Li1 Pm1 Te2 (R$\bar{3}$m)
functional: r²SCAN+rVV10
electron density of states mass: 1.0 m_e
effective density of conduction states at 300 K: 2.6e+19 per cm³
distance to the next conduction band: 2.39 eV
hole mass: 0.52 m_e
hole density of states mass: 0.98 m_e
effective density of valence states at 300 K: 2.4e+19 per cm³

ordered InAs$_{0.75}$P$_{0.25}$ (Pmm2)
functional: r²SCAN+rVV10
electron density of states mass: 0.029 m_e
effective density of conduction states at 300 K: 1.2e+17 per cm³
distance to the next conduction band: 1.37 eV
hole mass: 0.43 m_e
hole density of states mass: 0.89 m_e
effective density of valence states at 300 K: 2.1e+19 per cm³

Ca2 Mg1 Mn1 Se4 (P2/m)
functional: r²SCAN
electron density of states mass: 1.1 m_e
effective density of conduction states at 300 K: 2.8e+19 per cm³
distance to the next conduction band of its spin: 0.07 eV
hole mass: 1.3 m_e
hole density of states mass: 1.9 m_e
effective density of valence states at 300 K: 6.5e+19 per cm³

AcMgIO6 (P312)
functional: r²SCAN
electron density of states mass: 0.58 m_e
effective density of conduction states at 300 K: 1.1e+19 per cm³
distance to the next conduction band: 4.06 eV
hole mass: 4.9 m_e
hole density of states mass: 14 m_e
effective density of valence states at 300 K: 1.3e+21 per cm³

LaTa3O9 (P21/m)
functional: r²SCAN
electron density of states mass: 1.1 m_e
effective density of conduction states at 300 K: 2.7e+19 per cm³
distance to the next conduction band: 0.20 eV
hole mass: 4.9 m_e
hole density of states mass: 12 m_e
effective density of valence states at 300 K: 1e+21 per cm³

Au1 Co1 O4 Rb2 (Amm2)
functional: r²SCAN+U
electron density of states mass: 6.4 m_e
effective density of conduction states at 300 K: 4.1e+20 per cm³
distance to the next conduction band of its spin: 0.11 eV
hole mass: 19 m_e
hole density of states mass: 24 m_e
effective density of valence states at 300 K: 3e+21 per cm³

N2 S1 Se2 Y4 (C2/m)
functional: r²SCAN
electron density of states mass: 2.2 m_e
effective density of conduction states at 300 K: 8.3e+19 per cm³
distance to the next conduction band: 1.24 eV
hole mass: 0.93 m_e
hole density of states mass: 1.2 m_e
effective density of valence states at 300 K: 3.5e+19 per cm³

calcium zirconium sulfide (CaZrS$_3$) (Pnma)
functional: r²SCAN
electron density of states mass: 2.4 m_e
effective density of conduction states at 300 K: 9.2e+19 per cm³
distance to the next conduction band: 0.00 eV
hole mass: 0.97 m_e
hole density of states mass: 1.4 m_e
effective density of valence states at 300 K: 4.2e+19 per cm³

Ag5 Gd1 Ra2 S6 (C2/m)
functional: r²SCAN
electron density of states mass: 0.94 m_e
effective density of conduction states at 300 K: 2.3e+19 per cm³
distance to the next conduction band of its spin: 0.24 eV
hole mass: 1.0 m_e
hole density of states mass: 1.1 m_e
effective density of valence states at 300 K: 2.9e+19 per cm³

Cl6 Cs1 Fe1 Mn1 (P312)
functional: r²SCAN+U+rVV10
electron density of states mass: 16 m_e
effective density of conduction states at 300 K: 1.6e+21 per cm³
distance to the next conduction band of its spin: 0.02 eV
distance to the conduction bottom of the other spin: 3.00 eV
hole mass: 9.5 m_e
hole density of states mass: 10 m_e

SrPbHg2F8 (I-4m2)
functional: r²SCAN
electron density of states mass: 2.3 m_e
effective density of conduction states at 300 K: 8.7e+19 per cm³
distance to the next conduction band: 1.66 eV
hole mass: 3.2 m_e
hole density of states mass: 5.9 m_e
effective density of valence states at 300 K: 3.6e+20 per cm³

Ag2 Cr3 Nb1 S8 (P2/m)
functional: r²SCAN
electron density of states mass: 4.0 m_e
effective density of conduction states at 300 K: 2e+20 per cm³
distance to the next conduction band of its spin: 0.00 eV
hole mass: 0.44 m_e
hole density of states mass: 0.50 m_e
effective density of valence states at 300 K: 8.8e+18 per cm³

lithium arsenide (Li$_3$As) (P6$_3$/mmc)
functional: r²SCAN
electron density of states mass: 0.49 m_e
effective density of conduction states at 300 K: 8.7e+18 per cm³
distance to the next conduction band: 3.97 eV
hole mass: 0.94 m_e
hole density of states mass: 1.8 m_e
effective density of valence states at 300 K: 6e+19 per cm³

Lu3SCl7 (P3m1)
functional: r²SCAN+rVV10
electron density of states mass: 2.2 m_e
effective density of conduction states at 300 K: 8.2e+19 per cm³
distance to the next conduction band: 0.00 eV
hole mass: 8.6 m_e
hole density of states mass: 12 m_e
effective density of valence states at 300 K: 1e+21 per cm³

Ca1 H8 Y2 (Immm)
functional: r²SCAN
electron density of states mass: 1.3 m_e
effective density of conduction states at 300 K: 3.9e+19 per cm³
distance to the next conduction band: 1.98 eV
hole mass: 0.22 m_e
hole density of states mass: 0.41 m_e
effective density of valence states at 300 K: 6.5e+18 per cm³

Br6 Mn2 Rb1 (C2/m)
functional: r²SCAN+U+rVV10
electron density of states mass: 13 m_e
effective density of conduction states at 300 K: 1.1e+21 per cm³
distance to the next conduction band of its spin: 3.15 eV
hole mass: 10 m_e
hole density of states mass: 11 m_e
effective density of valence states at 300 K: 8.6e+20 per cm³

LaLuS3 (Cmcm)
functional: r²SCAN
electron density of states mass: 0.56 m_e
effective density of conduction states at 300 K: 1.1e+19 per cm³
distance to the next conduction band: 0.73 eV
hole mass: 0.65 m_e
hole density of states mass: 0.76 m_e
effective density of valence states at 300 K: 1.6e+19 per cm³

Ce1 Mo1 O6 Pa1 (P$\bar{3}$1c)
functional: r²SCAN+U
electron density of states mass: 31 m_e
effective density of conduction states at 300 K: 4.3e+21 per cm³
distance to the next conduction band of its spin: 0.00 eV
distance to the conduction bottom of the other spin: 0.25 eV
hole mass: 7.3 m_e
hole density of states mass: 13 m_e

As1 O7 Sc3 (C222$_1$)
functional: r²SCAN
electron density of states mass: 1.8 m_e
effective density of conduction states at 300 K: 5.9e+19 per cm³
distance to the next conduction band: 0.44 eV
hole mass: 1.5 m_e
hole density of states mass: 1.6 m_e
effective density of valence states at 300 K: 5e+19 per cm³

Cd1 Hg2 O6 S1 (P$\bar{1}$)
functional: r²SCAN
electron density of states mass: 0.51 m_e
effective density of conduction states at 300 K: 9e+18 per cm³
distance to the next conduction band: 1.83 eV
hole mass: 2.1 m_e
hole density of states mass: 2.2 m_e
effective density of valence states at 300 K: 8.3e+19 per cm³

ordered Mg$_{0.4}$Cd$_{0.2}$Zn$_{0.4}$Te (I$\bar{4}$m2)
functional: r²SCAN+rVV10
electron density of states mass: 0.16 m_e
effective density of conduction states at 300 K: 1.5e+18 per cm³
distance to the next conduction band: 0.78 eV
hole mass: 0.75 m_e
hole density of states mass: 1.7 m_e
effective density of valence states at 300 K: 5.5e+19 per cm³

H1 S1 Sm1 (P$\bar{6}$m2)
functional: r²SCAN
electron density of states mass: 0.32 m_e
effective density of conduction states at 300 K: 4.5e+18 per cm³
distance to the next conduction band: 2.09 eV
hole mass: 0.28 m_e
hole density of states mass: 0.36 m_e
effective density of valence states at 300 K: 5.4e+18 per cm³

β-zinc diphosphate
functional: r²SCAN
electron density of states mass: 0.43 m_e
effective density of conduction states at 300 K: 7.2e+18 per cm³
distance to the next conduction band: 3.18 eV
hole mass: 1.4 m_e
hole density of states mass: 1.9 m_e
effective density of valence states at 300 K: 6.3e+19 per cm³

Ba3 P14 (P2$_1$/c)
functional: r²SCAN
electron density of states mass: 1.6 m_e
effective density of conduction states at 300 K: 5e+19 per cm³
distance to the next conduction band: 0.00 eV
hole mass: 2.2 m_e
hole density of states mass: 3.3 m_e
effective density of valence states at 300 K: 1.5e+20 per cm³